r2SCAN+rVV10 gives RuCpEt(CO)2 adsorbed on hydroxylated anatase TiO2(001), with 4.7 terminal OH per nm² (coverage 0.78 per nm², intact) (remark: the real surface's reconstruction is left out) a net Bader charge of the adsorbate of 0.02 e and a vacuum-level change caused by the adsorbate of -0.17 eV.

DD-PBE0 gives interstitial O in amorphous In-Ga-Zn oxide (In:Ga:Zn = 1:2:1) (at a site where it rests at charge 0 as a peroxide ion, with O bonded to Ga at 1.93 Å, Zn at 2.11 Å, and O bonded to Ga at 1.93 Å, In at 2.23 Å) (remark: a learned potential made the glass; not checked against measurements, and a related check on crystals missed; a single hole may be bound too weakly; one site in one model) a (0/-) level's depth below the conduction band minimum of 1.46 eV, a (-/2-) level's depth below the conduction band minimum of 1.73 eV, a (0/-) level relative to the valence band maximum of 2.35 eV and a (-/2-) level relative to the valence band maximum of 2.08 eV.

PBEsol on r2SCAN+rVV10 geometries gives an unsupported c-ZrO2(111) film (P-43m, 2 cation layers) (bare) (remark: not checked against measurements; the film left that phase as it relaxed, and what it became depends on the search) a slab energy in excess of the bulk crystal divided by the total area of both surfaces of 1.084 J m-2, an E_rel (reference: bulk monoclinic P21/c) of 863.4 meV per cation and an abs(E_vac(top face) − E_vac(bottom face)) of 0.00 eV.

HISS gives interstitial O in amorphous In-Zn oxide (In:Zn = 5:1) (at a site where it rests at charge 0 as a peroxide ion, with O bonded to In at 2.19 Å, In at 2.26 Å, In at 2.37 Å, and O bonded to In at 2.18 Å, Zn at 2.20 Å, In at 2.23 Å, Fermi level at the conduction band minimum, against ½O2) (remark: a learned potential made the glass; not checked against measurements, and a related check on crystals missed; a single hole may be bound too weakly; one site in one model; a lower form of another sort isn't counted) a formation energy in charge state -1 of -0.09 eV.

r2SCAN+rVV10 predicts that EtNH2 adsorbed on α-cristobalite SiO2(101) with 2.4 OSiMe3 and 2.4 OH per nm² (coverage 0.61 per nm², intact) (remark: distant slab atoms move, so it may depend on the cell's size; one of several forms of this termination) has a net Bader charge of the adsorbate of 0.09 e and a vacuum-level change caused by the adsorbate of -0.21 eV.

r2SCAN + SOC predicts that BiAuLi2 (space group F-43m, cubic) (r2SCAN structure) (remark: the lattice has imaginary phonons at 295 K in one or more functionals) has an average carrier speed at the Fermi level of 7.98 ×10⁵ m/s.

DD-r2SCAN gives C incorporated on the O sublattice next to Ti incorporated on the Hf sublattice (C_O–Ti_Hf) in ferroelectric orthorhombic HfO2 (in its lowest form at each charge) (remark: not checked against measurements) a lowest principal elastic dipole moment at charge +2 and EF = Ev (positive sign: defect expands the lattice) of -6.9 eV, a middle principal elastic dipole moment at charge +2, Fermi level at VBM (sign convention: positive expands the crystal) of 0.3 eV and an elastic dipole tensor, max. principal value (q = +2, EF at VBM, > 0 for expansion) of 5.5 eV.

B3LYP-D4/C-PCM gives the first TS of Si-N bond scission by HF in aqueous solution (Si(NHSiH3)(NH2)2-NH2 cluster model of silicon nitride) (3 further explicit waters, etchant at 1 mol/L, associative path; at this point: Si-F forms) a Si-N bond distance (bond to the leaving group) of 1.871 Å, a magnitude of the unstable-mode frequency of 119 1/cm, an interatomic distance r(Si-F) for the developing bond of 2.351 Å and a forming bond–leaving group bond angle of 74 °.

ωB97M(2)//PBE0-D3(BJ) predicts that the gas-phase reaction As(OH)3 → As(OH)2 + OH (remark: not checked against measurements) has a bond dissociation energy at 298 K (as an enthalpy) of 388.8 kJ mol⁻¹.

HSE06 ΔSCF on r2SCAN+rVV10 geometries predicts that a C atom (bonded to 2 H and 2 C; C-C 1.52 to 1.53 Å) of gaseous butylphosphonic acid (BuPO3H2) (isolated molecule) has a C 1s CEBE (vs. vacuum, calibrated to one measured line) of 290.82 eV and a XPS chemical shift of C 1s vs. C bonded to 4 H in CH4(g) of -0.02 eV.

rev-vdW-DF2 gives adsorbed BH2OCH(CH2N(CH3)2)(CH3) on the (111) surface of nickel (remark: this method missed its lab check on binding energies) an adsorption Gibbs free energy ΔG_ads(T, p) at T = 200 °C and p = 10 Pa, harmonic approximation of -0.45 eV, an adsorption Gibbs free energy ΔG_ads(T, p) at T = 300 °C and p = 10 Pa, harmonic approximation of -0.17 eV and an adsorption Gibbs free energy ΔG_ads(T, p) at T = 400 °C and p = 10 Pa, harmonic approximation of 0.11 eV.

unimolecular rate theory on PBE0-D3(BJ) predicts that gaseous IrO2 (10 Pa in 100 Pa of N2) (remark: the same calculation in ωB97M-V missed its lab check on main-group rates) has a log₁₀ of the overall single-step unimolecular decomposition rate (s⁻¹) at 100 °C of -51.9, a log₁₀ of the overall single-step unimolecular decomposition rate (s⁻¹) at 200 °C of -38.9, a log₁₀ of the overall single-step unimolecular decomposition rate (s⁻¹) at 300 °C of -30.5 and a log₁₀ of the overall single-step unimolecular decomposition rate (s⁻¹) at 400 °C of -24.6.

rev-vdW-DF2 predicts that the bond-breaking step that turns adsorbed SiFCH3 into adsorbed SiCH3 plus fluorine adatom on Co/Si-terminated CoSi(100) has a Si–F distance in the transition state, breaking bond of 2.09 Å, a ν_imag of the transition state (magnitude, slab frozen) of 90 1/cm, a q_Bader(ads) at the TS of -0.17 e and a ZPE(TS) − ZPE(reactant state) of -0.01 eV.

ωB97M-V//ωB97X-D3(BJ) gives the gas-phase dissociation ZrF4(OH2)⁺ (in loosely held pieces) → ZrF4 + H2O⁺ (remark: not checked against measurements; DFT may falsely share the charge between the ion's pieces) a reaction energy for dissociation at 0 K of 1.38 eV.

DFT (r2SCAN) gives sigma-5 (310)[001] symmetric tilt grain boundary in fcc Ir with P impurity (one solute atom per 0.94 nm²) (remark: not checked against measurements) an E_seg^FS (substitutional site in bulk Ir → as-cleaved surface site, negative = bound) of -4.06 eV.

hybrid DFT (HSE06) gives an As vacancy next to interstitial H (V_As–H_i) in CuAu-I ordered GaInAs2 (space group P-4m2, tetragonal) (an ordered alloy, in its lowest form at each charge) (remark: not checked against measurements) an Ω_rel for q = +2 with EF at the valence-band maximum of 9.3 Å³, a relaxation volume in charge state +2 with the Fermi level at the conduction band minimum of 42.5 Å³, a strain derivative of the defect formation energy, dE_f/dε, for biaxial tension in the (001) plane, q = +2, EF at the VBM of -82 meV/%, a formation energy change per unit tensile strain under uniaxial stress along [100] (tetragonal axes), lowest value over orientations, q = +2, EF at the valence band maximum of -107 meV/% and a max. dE_f/dε over orientations (uniaxial stress ∥ [100], tetragonal cell, tensile ε > 0, q = +2, EF = E_VBM) of 26 meV/%.

rev-vdW-DF2 predicts that CCO* dissociation to C2* + O* on O/Rh(111) with an initial coverage of 7.9 O atoms/nm² (1.01 nm² cell) (remark: this method missed its lab check on clean surfaces' barriers; the layer rearranges into a higher form than its reference, and a lower one may exist; the search may have missed a lower arrangement of the layer) has a forward barrier Ea,fwd, referenced to the adsorbed reactant of 3.55 eV, a transition-state energy relative to the separately adsorbed products of 0.78 eV and an ETS(covered) − ETS(clean), both relative to the gas phase of 1.98 eV.

LAK on r2SCAN geometries gives an O atom (bonded to 2 In and 1 Ga; to 3 In and 1 Ga without the defect; 2.23 Å from the defect) at an O vacancy (charge +2; the missing O was bonded to 4 In; nearest metals In at 2.1 Å, In at 2.2 Å, In at 2.6 Å, In at 2.9 Å and In at 3.5 Å) in amorphous mixed oxide of indium, gallium and zinc in the atomic proportions 2:1:1 (remark: such values missed their lab check; a learned potential made the glass) a ¹⁷O quadrupole coupling constant (C_Q) of 4.95 MHz.

LAK on r2SCAN geometries predicts that an O atom (bonded to 1 Ga and 3 Zn at 1.84 to 2.10 Å) in a-GaZnO (Ga:Zn = 1:2) (defect-free, quenched sample 1) (remark: such values missed their lab check; a learned potential made the glass) has a ¹⁷O quadrupole coupling constant (C_Q) of -1.82 MHz.

RPBE gives interstitial H at the Σ11 (113)[1-10] symmetric tilt grain boundary in fluorite CoSi2 (1.07 solute atoms per nm²) (remark: not checked against measurements) a segregation energy at the most favourable site relative to the corresponding bulk CoSi2 site, negative if bound of -0.48 eV.

HSE06 on r2SCAN geometries predicts that an In atom (neighbours O at 2.06, 2.06, 2.09 and 2.11 Å; nearest metal Zn at 3.24 Å; 5.4 Å from the defect) at an O vacancy (charge +1; the missing O was bonded to 1 In, 1 Ga and 2 Zn; nearest metals In at 1.9 Å, Zn at 2.3 Å, Zn at 2.4 Å, Ga at 2.7 Å and Zn at 3.6 Å) in amorphous InGaZnO4 of low density (5.24 g/cm³) (remark: not checked against measurements; a learned potential made the glass; this method's Ga and In couplings were 30 to 70% too small in two measured radicals; the isotropic part lacks core polarization; this form is never the stable one in HSE06) has an isotropic hyperfine parameter a for In-115 of 138 MHz, a ¹¹⁵In hyperfine coupling tensor principal component (smallest in magnitude) of 135 MHz, a principal ¹¹⁵In hyperfine coupling constant of intermediate magnitude of 135 MHz and an A_max(¹¹⁵In) (hyperfine principal value of largest magnitude) of 144 MHz.

ωB97X-D3(BJ) gives gaseous Ga(OAc)⁻ (doublet, anion of: (acetato)gallium) (remark: more diffuse functions might bind the anion more; the ion is at best metastable) a net Hirshfeld charge on the Ga atom of -0.40 e, a Hirshfeld charge on the acetato ligand of -0.60 e, a Hirshfeld spin on Ga of 0.91 and a Hirshfeld spin population on the acetato ligand of 0.09.

CCSD(T)//ωB97X-D3(BJ) gives the gas-phase silylation ZnCl2 + SiH2Cl2 → Zn(SiHCl2)Cl + HCl (remark: not checked against measurements) a ΔH of reaction at 298 K of 97.9 kJ mol⁻¹.

transition-state theory with Eckart tunneling on ωB97M-V//ωB97X-D3(BJ) gives the abstraction reaction SnCl2 + H → SnCl + HCl in the gas phase (remark: overstated, as the saddle lies below the reactants) a log10 of the fraction of collisions leading to reaction at 100 °C (high-pressure limit) of -1.2, a log10 of the fraction of collisions leading to reaction at 200 °C (high-pressure limit) of -1.4, a log10 of the fraction of collisions leading to reaction at 300 °C (high-pressure limit) of -1.5 and a log10 of the fraction of collisions leading to reaction at 400 °C (high-pressure limit) of -1.6.

r2SCAN+rVV10 predicts that the etch step ClF3(g) → ClF (near the surface, with no covalent bond to it) + 2 F (together on the site's own Si), with the surface's Si-Si (the named bond) parted (the first reaction of ClF3 near the Si-Si back bond of (*Si)3SiF) on Si(111) with one F on each top Si atom (1.15 nm² cell) (remark: this method missed its lab check on barriers; a structure isn't fully relaxed; another bond may react more easily) has an energy barrier from the adsorbed state of 0.22 eV, an ETS − E_separated reactants of -0.09 eV, a reverse reaction barrier of 4.06 eV and an overall barrier height, max(Ej − Ei) for state j after state i of 0.22 eV.

r2SCAN-D4/SMD//B3LYP-D4 predicts that the aqueous cleavage of the Si-Ge bond of Si(OSiH3)2(GeH3)-GeH3 (a cluster model of SiGe under its native oxide) by water (3 further explicit waters, in pure water, direct path with no adduct) (remark: this method missed its lab check; the change with temperature is unreliable; ωB97M-V's barriers for Ge and SiGe are far above those from measured etch rates) has a log10 of the Eyring rate constant per bond (s⁻¹) in pure water at 80 °C of 1.2 and a log10 of the Eyring rate constant per bond (s⁻¹) in pure water at 160 °C of 1.8.

transition-state theory on rev-vdW-DF2//r2SCAN+rVV10 predicts that the reaction Ru(EtCp)2 → C14H17Ru* + H* (by C-H scission, and then H2O leaves to the gas; Ru(EtCp)2 = bis(ethylcyclopentadienyl)ruthenium) at a full inhibitor layer of acetylacetone (enol) (bound by Hacac + OH* → C5H7O2* + H2O; 2.8 per nm²) on wurtzite CoO(0001) with 5.7 bridging OH per nm² (a model of cobalt's native oxide) (1.40 nm² cell, gas at 10 Pa) (remark: not checked against measurements; from a constrained structure, not a true saddle; other bonds change too; the highest top is that of the by-product's leaving; the true top may be higher; this method nearly closes the oxide's gap; with estimated vibrations) has an Ea(from adsorbed state, 250 °C) in the Arrhenius rate law of 2.91 eV, a lg(k/s⁻¹) for the reaction starting from the adsorbed state, 250 °C of -14.9 and a log10 of the reaction probability at 250 °C of -27.6.

r2SCAN+rVV10 gives the hydroxylated (0001) face of hexagonal-phase La2O3 in a rearranged configuration with OH, after exchanging 2.5 OH per square nanometer for fluorine (1.20 nm² cell) (remark: from a provisional projection) a back-bond strength as mean ICOHP before modification, La–O bonds that stay intact at surface La bonding to 1 added F of -2.89 eV and a mean ICOHP of the intact La–O back bonds after modification, for surface La bonded to 1 added F of -3.04 eV.

DFT (r2SCAN) gives the Cu_Si substitution at the CSL Σ5 (310)[001] symmetric tilt boundary in CaF2-structured NiSi2 (substituting on the most compressed Si site, one solute atom per 0.92 nm²) (remark: not checked against measurements) an E_seg vs. substitutional solute in bulk NiSi2 (E_seg < 0: segregation favored) of 0.74 eV.

PBEsol (partly with r2SCAN force constants) + T-matrix and Boltzmann transport predicts that Bi on Al's site in α-Al2O3 (space group R-3c) (neutral, 1e20 defects/cm³, 300 K, relaxation-time approximation) (remark: the same calculation in r2SCAN missed its lab check; may not be converged in the phonon mesh) has a ν at 50% cumulative κL of 5.4 THz and a mean free path below which phonons carry 50% of the heat of 25 nm.

rev-vdW-DF2 predicts that EtOH adsorbed on bare NiSi(010), in the setting Pnma, whose b is the shortest axis (coverage 0.89 per nm², intact) (remark: the thin slab distorts; the surface is metastable, as it has a lower form) has a shortest O-Si bond length between adsorbate and surface of 1.88 Å.

hybrid DFT (HSE06) predicts that F incorporated on the C sublattice next to N incorporated on the C sublattice (F_C–N_C) in 4H-SiC (space group P63mc, hexagonal) (in its lowest form at each charge) (remark: not checked against measurements) has a (0/-) level relative to the valence band maximum of 3.07 eV, a rate of change with pressure of ET − EV for the (0/-1) level of 5 meV/GPa and a ∂(E_CBM − ε(0/-1))/∂P of -2 meV/GPa.